Simulation summary

Within r2SCAN+rVV10, a C atom (in C11H24N3Zr, which has no bond to the surface; bonded to 3 H and N; C-N 1.44 Å) of reacted ZrCp(NMe2)3 (turned into C11H24N3Zr (with H from the slab, with no bond to the surface)) on H_fcc/Ru(0001) at θ_H = 1 (adsorption density 0.99 nm⁻²) (remark: other products may be lower) is found to have a minimum bond distance r$_{min}$(C–H) of 1.09 Å, a maximum bond distance r$_{max}$(C–H) of 1.10 Å and a height along the surface normal, measured from the adsorbate-free slab's topmost heavy atom of 3.9 Å. Within r2SCAN+rVV10, a C atom (in C2H6Al; bonded to 3 H and Al; one of 2 alike) of the adsorbed product of the step O-SiMe3* + Al2Me6 → O-Al2Me5* + SiMe4 (earlier: SiMe3(NMe2) binds at O-H and loses NMe2 as HNMe2) on α-cristobalite SiO2(101) with 4.9 single silanols per nm² (coverage 0.61 per nm²) (remark: the product may have lower forms) is found to have a minimum bond distance r$_{min}$(C–H) of 1.09 Å, a maximum bond distance r$_{max}$(C–H) of 1.10 Å, a bonded C–Al distance of 1.95 Å and a height along the surface normal, measured from the adsorbate-free slab's topmost heavy atom of 2.6 Å.